Relaxed structures from a DFT study of interstitial O at the threading mixed (a+c) dislocation in AlN (P63mc)

They can include metastable forms and reference structures, such as a clean host or a free molecule. Learned potentials proposed many of the starting structures, and made any amorphous part.

The defect in the dipole's cell (Al336N336O), relaxed in r2SCAN:
673
Lattice="18.421 -18.8895 1.8583 18.7425 18.8895 -2.6399 0 0 9.9566" pbc="T T T"
N 16.739 11.732 -1.454
N 22.904 11.656 -1.545
Al 27.489 7.235 -1.413
N 19.849 11.694 -1.42
Al 25.942 9.855 -1.272
N 21.579 14.376 -1.276
N 15.431 14.501 -1.32
N 18.519 14.416 -1.234
Al 26.065 4.582 -1.053
Al 24.436 7.21 -1.084
Al 13.531 9.911 -1.132
Al 15.121 7.194 -0.991
Al 22.881 9.873 -1
Al 24.469 12.522 -1.019
N 20.4 17.101 -0.968
Al 18.264 7.211 -0.881
Al 21.369 7.203 -0.911
Al 16.671 9.912 -0.929
Al 19.797 9.893 -0.887
Al 15.186 12.654 -0.906
N 17.321 17.158 -0.95
Al 27.882 2.034 -0.784
Al 16.834 4.513 -0.795
Al 19.954 4.52 -0.77
Al 23.03 4.525 -0.847
Al 18.325 12.599 -0.782
Al 21.42 12.57 -0.818
Al 31.394 1.233 -0.671
Al 24.823 1.868 -0.685
Al 34.486 0.979 -0.638
Al 18.671 1.821 -0.58
Al 21.753 1.825 -0.608
Al 17.025 15.331 -0.572
Al 20.1 15.286 -0.566
Al 29.546 -0.495 -0.54
Al 26.588 -0.749 -0.413
N 31.87 4.671 -0.307
Al 18.915 18.012 -0.264
Al 9.44 0.455 -0.071
Al 33.411 3.697 -0.095
Al 28.344 -3.282 0.025
N 7.096 4.418 -0.012
Al 6.553 0.78 0.057
Al 3.496 0.868 0.066
Al 27.193 -6.22 0.178
Al 13.178 -3.684 0.234
N 28.979 4.64 0.322
N 8.835 7.101 0.307
Al 5.431 3.539 0.391
N 10.376 4.273 0.485
N 27.44 7.249 0.466
N 10.402 9.904 0.462
N 8.724 -4.669 0.634
Al 8.621 3.437 0.605
N 25.902 9.881 0.613
Al 11.77 -6.377 0.708
Al 30.461 -6.258 0.67
N 30.87 -4.396 0.654
Al 30.549 3.872 0.727
Al 7.195 6.21 0.704
N 11.968 7.116 0.663
N 7.178 -7.277 0.791
N 26.051 4.559 0.828
N 24.415 7.211 0.803
N 13.543 9.918 0.785
N 32.659 -1.578 0.928
Al 29.018 6.399 0.882
N 15.134 7.183 0.922
N 22.856 9.888 0.892
N 24.419 12.561 0.869
Al 10.259 -9.024 0.974
Al 10.278 -3.879 1.002
N 13.677 4.411 0.969
N 23.04 4.51 1.045
Al 10.363 6.127 1.05
N 18.273 7.206 1.023
N 21.367 7.201 0.984
Al 27.475 9.005 1.038
N 16.675 9.919 0.979
N 19.787 9.903 1.013
N 15.176 12.667 1.005
N 27.931 1.951 1.102
N 16.854 4.492 1.113
N 19.971 4.506 1.13
N 18.304 12.619 1.122
N 21.384 12.597 1.079
Al 8.75 -6.417 1.203
N 5.832 -4.577 1.168
Al 32.419 -3.403 1.231
N 31.419 1.37 1.225
N 24.856 1.83 1.215
Al 11.942 8.971 1.209
N 29.543 -0.547 1.333
N 34.501 1.036 1.266
N 12.498 1.613 1.33
N 15.601 1.763 1.315
N 18.693 1.802 1.322
N 21.778 1.805 1.292
Al 25.983 6.346 1.304
N 20.045 15.322 1.334
N 16.964 15.358 1.331
Al 27.62 3.743 1.382
Al 13.558 6.257 1.426
Al 24.413 8.984 1.37
Al 13.551 11.748 1.404
N 7.797 -1.969 1.499
N 20.507 -0.904 1.526
N 23.579 -0.892 1.505
N 26.633 -0.82 1.483
Al 12.158 3.441 1.544
Al 22.929 6.307 1.542
Al 15.091 9.009 1.477
Al 22.92 11.651 1.544
N 4.732 -1.835 1.608
N 11.316 -1.332 1.632
N 14.346 -0.995 1.635
N 17.428 -0.917 1.567
Al 34.28 -0.794 1.624
Al 24.61 3.638 1.635
Al 16.719 6.31 1.604
Al 19.841 6.311 1.637
Al 18.231 9.009 1.591
Al 21.339 8.988 1.557
Al 16.713 11.72 1.614
N 18.869 18.052 1.633
N 22.323 -14.387 1.713
N 19.205 -14.341 1.728
Al 7.392 -3.751 1.73
N 19.23 -3.613 1.75
N 22.317 -3.614 1.724
Al 15.319 3.583 1.72
Al 21.545 3.614 1.749
Al 19.843 11.683 1.66
Al 15.326 14.455 1.749
N 25.423 -3.585 1.772
Al 31.308 -0.531 1.751
N 9.413 0.488 1.791
Al 18.448 3.614 1.776
N 33.386 3.777 1.776
Al 18.481 14.39 1.844
Al 21.562 14.355 1.81
N 16.15 -14.276 1.884
N 20.931 -11.687 1.873
N 24.079 -11.733 1.933
N 22.546 -9.02 1.934
N 20.932 -6.317 1.872
N 24.055 -6.319 1.908
N 16.168 -3.635 1.862
N 28.529 -3.44 1.889
N 6.561 0.82 1.946
Al 23.36 0.925 1.929
Al 26.459 1.009 1.868
Al 29.57 1.367 1.898
Al 18.839 -17.98 1.951
N 17.834 -11.648 1.972
N 19.428 -8.994 1.957
N 17.839 -6.31 1.959
Al 4.408 -3.644 1.985
Al 14.123 0.834 2.011
N 3.515 0.898 1.964
Al 17.19 0.898 1.99
Al 20.272 0.909 1.971
Al 33.034 1.995 2.031
N 16.342 -8.983 2.129
N 25.692 -9.025 2.058
N 27.211 -6.26 2.087
N 13.151 -3.76 2.101
Al 17.3 17.121 2.122
Al 20.375 17.073 2.109
Al 20.732 -15.297 2.216
N 14.769 -11.613 2.245
N 14.778 -6.344 2.183
Al 19.004 -1.801 2.205
Al 22.082 -1.796 2.175
Al 25.166 -1.755 2.175
Al 28.256 -1.614 2.181
Al 11.172 0.524 2.178
Al 17.662 -15.262 2.296
Al 15.939 -1.825 2.282
Al 9.484 -1.481 2.332
Al 6.347 -1.016 2.281
Al 3.25 -0.923 2.34
N 5.454 3.575 2.298
Al 22.474 -12.616 2.426
N 13.269 -8.978 2.447
Al 20.797 -4.507 2.372
Al 23.901 -4.495 2.389
Al 12.895 -1.97 2.395
Al 19.373 -12.583 2.451
Al 20.981 -9.903 2.511
Al 19.401 -7.201 2.522
Al 22.499 -7.211 2.49
N 30.423 -6.269 2.547
Al 17.732 -4.508 2.451
Al 27.06 -4.406 2.518
N 8.635 3.441 2.495
N 30.416 3.709 2.496
Al 16.318 -12.541 2.64
Al 17.9 -9.882 2.617
Al 24.103 -9.927 2.557
Al 25.639 -7.191 2.593
N 11.719 -6.347 2.587
N 7.223 6.228 2.614
N 11.728 -11.602 2.664
Al 16.343 -7.206 2.691
Al 14.716 -4.554 2.652
Al 8.192 1.598 2.652
Al 5.112 1.745 2.659
Al 2.03 1.802 2.663
Al 27.243 -9.949 2.755
N 10.15 -3.664 2.773
Al 31.961 4.604 2.806
N 28.959 6.362 2.762
Al 14.841 -9.86 2.878
N 10.209 -8.999 2.855
Al 28.784 -7.149 2.889
Al 30.44 -4.331 2.863
N 27.427 8.98 2.921
Al 13.297 -12.489 3.035
Al 13.298 -7.214 3.009
N 10.418 6.13 2.973
N 8.694 -6.364 3.082
Al 11.707 -4.559 3.104
N 32.278 -3.41 3.083
Al 7.1 4.379 3.052
N 11.971 8.967 3.127
N 27.523 3.669 3.247
N 25.931 6.313 3.19
Al 11.791 -9.859 3.263
N 13.584 6.246 3.336
N 24.376 8.967 3.259
N 13.557 11.794 3.311
Al 10.267 -7.252 3.45
N 12.14 3.452 3.437
Al 29.089 4.618 3.437
N 22.89 6.283 3.436
Al 8.806 7.092 3.37
N 15.1 9.02 3.387
N 22.902 11.656 3.433
N 34.24 -0.765 3.514
N 24.548 3.596 3.525
N 16.713 6.301 3.509
N 19.818 6.295 3.536
N 18.228 9.01 3.494
N 21.32 8.982 3.452
Al 10.372 9.91 3.537
N 16.723 11.741 3.524
N 7.291 -3.665 3.596
N 31.299 -0.546 3.625
N 15.297 3.563 3.627
N 21.499 3.583 3.648
Al 10.42 4.302 3.571
Al 27.488 7.235 3.565
N 19.844 11.696 3.559
N 18.415 3.589 3.68
Al 11.949 7.132 3.723
Al 25.941 9.855 3.707
N 18.505 14.415 3.747
N 21.575 14.376 3.704
N 15.378 14.497 3.662
Al 8.842 -4.628 3.752
N 23.315 0.886 3.829
N 26.418 0.96 3.768
N 29.53 1.31 3.788
Al 13.502 9.946 3.847
N 18.857 -17.946 3.852
Al 7.226 -7.26 3.889
N 4.339 -3.598 3.876
N 14.097 0.8 3.906
N 17.155 0.865 3.889
N 20.23 0.876 3.871
N 33.024 2.042 3.912
Al 26.067 4.58 3.926
Al 24.436 7.209 3.894
Al 32.646 -1.672 3.984
Al 13.653 4.456 4.03
Al 15.113 7.204 3.988
Al 16.664 9.918 4.049
Al 22.88 9.873 3.979
Al 24.468 12.522 3.96
N 20.399 17.1 4.011
N 17.319 17.158 4.028
N 20.749 -15.269 4.118
N 18.965 -1.835 4.104
N 22.047 -1.829 4.075
N 25.14 -1.793 4.076
N 28.234 -1.682 4.07
N 11.154 0.554 4.052
Al 23.032 4.523 4.131
Al 18.262 7.214 4.098
Al 21.369 7.203 4.067
Al 19.794 9.894 4.092
Al 15.158 12.651 4.076
N 17.668 -15.228 4.191
N 15.899 -1.864 4.178
N 9.428 -1.378 4.234
N 6.29 -0.962 4.183
N 3.196 -0.877 4.24
Al 27.89 2.027 4.197
Al 16.832 4.516 4.183
Al 19.955 4.52 4.208
Al 18.317 12.598 4.198
Al 21.417 12.57 4.161
N 19.372 -12.562 4.348
N 22.486 -12.593 4.329
Al 5.844 -4.599 4.266
N 17.69 -4.536 4.344
N 20.769 -4.53 4.271
N 23.89 -4.518 4.296
N 12.876 -2.025 4.274
Al 34.491 0.979 4.337
Al 31.401 1.233 4.301
Al 24.834 1.857 4.293
N 20.976 -9.895 4.411
N 19.375 -7.21 4.418
N 22.49 -7.219 4.394
N 27.058 -4.442 4.434
Al 29.571 -0.504 4.443
Al 12.5 1.679 4.401
Al 15.585 1.794 4.39
Al 18.673 1.821 4.398
Al 21.758 1.823 4.37
Al 17.013 15.335 4.406
Al 20.094 15.285 4.413
N 16.302 -12.517 4.526
N 17.878 -9.875 4.509
N 24.113 -9.922 4.464
N 25.643 -7.205 4.506
N 14.654 -4.59 4.536
N 8.142 1.662 4.543
Al 17.371 -17.038 4.577
N 16.3 -7.219 4.579
Al 7.744 -2.043 4.598
Al 17.413 -0.893 4.644
Al 20.49 -0.886 4.604
Al 23.567 -0.872 4.583
Al 26.635 -0.795 4.564
N 1.987 1.845 4.562
N 5.072 1.792 4.558
N 27.269 -9.957 4.673
Al 4.702 -1.867 4.686
Al 11.288 -1.212 4.727
Al 14.333 -0.952 4.711
N 31.876 4.675 4.672
Al 18.915 18.012 4.714
Al 19.245 -14.373 4.811
Al 22.345 -14.415 4.788
N 14.802 -9.865 4.763
N 28.795 -7.16 4.796
N 30.249 -4.343 4.788
Al 19.219 -3.595 4.829
Al 22.303 -3.595 4.799
Al 25.419 -3.555 4.846
N 13.253 -12.504 4.913
N 13.241 -7.24 4.893
Al 20.925 -6.304 4.95
Al 16.168 -3.609 4.947
Al 9.44 0.456 4.907
Al 33.413 3.698 4.883
Al 16.21 -14.315 4.976
Al 20.946 -11.699 4.951
Al 24.075 -11.745 5.002
Al 19.439 -8.991 5.039
Al 22.541 -9.016 5.008
Al 17.845 -6.297 5.042
Al 24.037 -6.303 4.98
N 11.622 -4.638 4.972
Al 28.609 -3.466 4.999
Al 6.554 0.78 5.035
Al 3.498 0.869 5.044
N 7.098 4.421 4.968
Al 17.87 -11.662 5.058
N 11.743 -9.881 5.145
Al 25.672 -9.022 5.124
Al 16.37 -8.981 5.218
Al 27.172 -6.241 5.152
Al 13.178 -3.684 5.213
Al 14.825 -11.634 5.338
N 10.208 -7.283 5.329
Al 14.799 -6.324 5.278
N 28.979 4.644 5.298
N 8.839 7.111 5.289
Al 5.433 3.541 5.369
N 27.439 7.251 5.445
Al 13.313 -8.989 5.541
Al 30.336 -6.117 5.455
N 10.377 4.277 5.465
N 10.411 9.937 5.456
N 8.723 -4.669 5.613
Al 8.622 3.439 5.585
N 11.968 7.126 5.641
N 25.901 9.881 5.591
Al 11.77 -6.377 5.687
Al 30.55 3.88 5.698
Al 7.198 6.215 5.684
Al 11.789 -11.629 5.762
N 7.177 -7.278 5.769
N 26.051 4.561 5.806
N 24.415 7.212 5.781
N 13.523 9.959 5.76
N 24.418 12.561 5.847
N 32.665 -1.557 5.905
N 13.676 4.415 5.947
Al 29.018 6.401 5.86
N 15.128 7.195 5.899
N 22.855 9.889 5.87
Al 10.259 -9.024 5.953
Al 10.277 -3.879 5.981
N 23.039 4.511 6.023
Al 10.365 6.132 6.028
N 18.271 7.208 6.001
N 21.366 7.202 5.963
Al 27.474 9.006 6.017
N 16.672 9.925 5.955
N 19.785 9.905 5.991
N 15.172 12.675 5.983
N 5.83 -4.577 6.147
N 27.935 1.957 6.081
N 16.852 4.496 6.09
N 19.97 4.507 6.108
N 18.299 12.621 6.1
N 21.382 12.598 6.057
Al 8.749 -6.418 6.181
Al 32.418 -3.355 6.173
N 34.504 1.039 6.246
N 31.426 1.377 6.2
N 24.856 1.833 6.19
Al 11.943 8.983 6.188
N 29.55 -0.527 6.316
N 12.498 1.615 6.308
N 15.601 1.765 6.293
N 18.693 1.803 6.3
N 21.778 1.806 6.27
Al 25.983 6.348 6.282
Al 24.412 8.985 6.348
Al 13.523 11.807 6.35
N 20.035 15.322 6.311
N 16.935 15.36 6.3
Al 27.62 3.748 6.358
Al 13.557 6.262 6.404
Al 15.082 9.026 6.448
N 17.329 -16.997 6.475
N 7.797 -1.969 6.477
N 17.429 -0.917 6.545
N 20.508 -0.904 6.504
N 23.582 -0.891 6.481
N 26.635 -0.818 6.453
Al 12.158 3.443 6.522
Al 22.928 6.308 6.52
Al 21.337 8.99 6.535
Al 22.918 11.652 6.522
N 4.732 -1.835 6.586
N 11.316 -1.331 6.61
N 14.346 -0.994 6.613
Al 34.286 -0.786 6.604
Al 24.609 3.64 6.611
Al 16.716 6.315 6.58
Al 19.84 6.312 6.614
Al 18.228 9.012 6.569
Al 16.708 11.723 6.595
Al 19.84 11.686 6.639
N 18.861 18.051 6.611
N 22.324 -14.386 6.692
N 19.207 -14.34 6.707
Al 7.39 -3.751 6.709
N 19.232 -3.612 6.728
N 22.323 -3.612 6.701
Al 31.312 -0.51 6.733
Al 15.318 3.585 6.698
Al 21.544 3.615 6.727
Al 15.291 14.451 6.726
N 16.169 -3.634 6.84
N 25.444 -3.575 6.752
N 9.413 0.488 6.769
Al 26.459 1.013 6.835
Al 18.447 3.615 6.754
N 33.387 3.779 6.755
Al 18.466 14.393 6.821
Al 21.556 14.356 6.787
Al 18.842 -17.979 6.929
N 16.151 -14.275 6.862
N 20.932 -11.686 6.851
N 24.081 -11.731 6.912
N 17.835 -11.648 6.95
N 19.429 -8.993 6.936
N 22.548 -9.018 6.912
N 17.84 -6.309 6.937
N 20.934 -6.316 6.85
N 24.059 -6.316 6.887
N 28.632 -3.446 6.926
N 6.562 0.82 6.925
N 3.515 0.898 6.943
Al 20.272 0.91 6.948
Al 23.359 0.926 6.905
Al 29.577 1.39 6.881
N 25.695 -9.018 7.036
Al 4.405 -3.644 6.963
Al 14.123 0.835 6.989
Al 17.19 0.899 6.968
Al 33.037 1.998 7.01
N 16.343 -8.982 7.107
N 27.209 -6.245 7.066
N 13.152 -3.759 7.079
Al 28.251 -1.597 7.121
Al 17.289 17.119 7.103
Al 20.37 17.073 7.087
Al 20.733 -15.296 7.194
N 14.77 -11.611 7.223
N 14.778 -6.343 7.161
Al 19.005 -1.801 7.183
Al 22.083 -1.795 7.151
Al 25.166 -1.747 7.151
Al 11.172 0.524 7.156
Al 17.663 -15.261 7.274
Al 20.8 -4.506 7.349
Al 15.94 -1.825 7.26
Al 9.485 -1.481 7.31
Al 6.347 -1.016 7.259
Al 3.249 -0.923 7.318
N 5.455 3.576 7.277
Al 19.374 -12.582 7.43
Al 22.475 -12.614 7.405
N 13.27 -8.977 7.425
N 30.399 -6.075 7.428
Al 17.733 -4.507 7.429
Al 23.908 -4.491 7.361
Al 12.895 -1.97 7.373
Al 20.983 -9.902 7.489
Al 24.106 -9.924 7.535
Al 19.402 -7.201 7.5
Al 22.502 -7.209 7.469
Al 27.064 -4.398 7.474
N 8.637 3.442 7.475
N 30.414 3.705 7.467
Al 16.319 -12.541 7.618
N 11.729 -11.601 7.642
Al 17.9 -9.882 7.595
Al 25.645 -7.186 7.575
N 11.719 -6.346 7.565
Al 14.716 -4.554 7.63
Al 8.193 1.598 7.63
Al 5.112 1.745 7.637
Al 2.031 1.802 7.641
N 7.226 6.232 7.593
Al 27.249 -9.933 7.736
Al 16.344 -7.206 7.669
N 28.96 6.361 7.741
N 10.209 -8.999 7.833
Al 28.81 -7.085 7.834
Al 30.304 -4.2 7.798
N 10.15 -3.664 7.751
Al 31.959 4.602 7.783
Al 14.842 -9.859 7.856
N 27.428 8.98 7.9
Al 13.299 -12.487 8.013
Al 13.299 -7.213 7.988
N 32.174 -3.45 8.004
Al 7.101 4.381 8.03
N 10.42 6.131 7.95
N 8.694 -6.364 8.06
Al 11.707 -4.559 8.082
N 11.981 8.965 8.105
Al 11.791 -9.858 8.241
N 27.522 3.675 8.224
N 25.93 6.315 8.168
N 24.376 8.968 8.237
N 13.586 6.244 8.315
Al 8.81 7.097 8.347
N 13.611 11.736 8.271
Al 10.267 -7.252 8.428
N 12.14 3.452 8.414
Al 29.091 4.617 8.417
N 22.89 6.284 8.414
N 15.118 9.001 8.359
N 21.321 8.982 8.43
N 34.224 -0.771 8.493
N 24.545 3.603 8.502
Al 10.419 4.302 8.548
N 16.717 6.295 8.486
N 19.819 6.294 8.514
N 18.233 9.007 8.472
Al 10.388 9.923 8.506
N 7.29 -3.665 8.574
N 31.281 -0.545 8.606
N 15.297 3.562 8.605
N 21.498 3.584 8.626
Al 8.842 -4.627 8.73
N 26.4 0.983 8.737
N 18.415 3.588 8.657
Al 11.95 7.128 8.702
N 18.858 -17.947 8.831
N 20.227 0.876 8.849
N 23.308 0.89 8.807
N 29.527 1.322 8.771
Al 7.225 -7.26 8.867
N 4.335 -3.598 8.854
N 14.096 0.8 8.884
N 17.154 0.865 8.867
N 33.019 2.039 8.891
Al 32.623 -1.661 8.984
N 28.157 -1.608 9.01
N 11.153 0.554 9.031
Al 13.653 4.455 9.008
N 20.75 -15.269 9.097
N 18.961 -1.835 9.081
N 22.037 -1.829 9.052
N 25.117 -1.783 9.054
N 17.669 -15.227 9.17
Al 5.842 -4.598 9.245
N 20.762 -4.531 9.248
N 15.897 -1.864 9.156
N 9.427 -1.378 9.212
N 6.288 -0.962 9.162
N 3.192 -0.878 9.218
N 19.373 -12.562 9.326
N 22.488 -12.592 9.307
N 17.687 -4.537 9.322
N 23.867 -4.521 9.265
N 12.876 -2.025 9.252
N 20.977 -9.895 9.389
N 24.118 -9.919 9.443
N 19.376 -7.211 9.396
N 22.493 -7.22 9.373
N 27.001 -4.428 9.381
Al 12.499 1.679 9.379
Al 15.584 1.794 9.368
N 16.302 -12.516 9.504
N 17.878 -9.875 9.488
N 25.662 -7.198 9.489
N 14.653 -4.59 9.514
O 29.991 -3.797 9.54
N 8.141 1.661 9.521
N 1.984 1.844 9.54
N 5.07 1.792 9.536
Al 17.373 -17.037 9.556
N 16.3 -7.22 9.558
Al 7.743 -2.044 9.576
Al 17.411 -0.893 9.623
Al 20.483 -0.886 9.583
Al 23.55 -0.866 9.563
N 14.802 -9.866 9.742
N 27.28 -9.941 9.652
Al 4.7 -1.867 9.664
Al 11.287 -1.212 9.705
Al 14.332 -0.952 9.689
Al 19.245 -14.373 9.789
Al 22.346 -14.415 9.766
N 28.873 -7.09 9.769
Al 19.215 -3.596 9.808
Al 22.29 -3.595 9.777
Al 25.369 -3.551 9.823
N 13.252 -12.506 9.892
Al 20.947 -11.699 9.93
N 13.241 -7.241 9.871
Al 20.926 -6.305 9.927
Al 16.167 -3.609 9.926
Al 16.211 -14.314 9.955
Al 17.87 -11.662 10.036
Al 24.076 -11.743 9.98
Al 19.44 -8.991 10.017
Al 22.542 -9.016 9.986
Al 17.845 -6.297 10.021
Al 24.04 -6.303 9.959
N 11.622 -4.638 9.95
N 11.744 -9.882 10.123
Al 25.676 -9.017 10.105
Al 16.37 -8.981 10.196
Al 14.825 -11.634 10.317
N 10.209 -7.283 10.307
Al 14.799 -6.324 10.256
Al 13.313 -8.989 10.52
Al 11.789 -11.629 10.741
N 17.325 -16.999 11.453
